Simulation summary

Q: What does PET-OMat-S (machine-learned potential) give for ordered Hf0.5Zr0.5TiGe [Fmm2]?
A: The excess enthalpy over a mechanical mixture of I4/mmm HfTiGe and I4/mmm ZrTiGe is 0.409 meV atom⁻¹.